MgGa2Se4 (magnesium gallium selenide) [P-42m] was studied in PBEsol (remark: without LO-TO splitting), where its highest-frequency Γ mode without LO–TO splitting equals 298 cm-1.